Calculations on Zr<sub>2</sub>VAl<sub>3</sub> [R-3m, rhombohedral] (+2.4% uniaxial strain along [0001], other dimensions held) with DFT (r2SCAN) (remark: without LO-TO splitting) yield a top optical phonon of 454 cm⁻¹.